Au2S2IBr (P1, no. 1) by optB86b-vdW (remark: doubtful: it includes the strain energy of another functional's geometry) → ΔE_mix vs. P-1 AuSBr and P-1 AuSI -3.001 meV/atom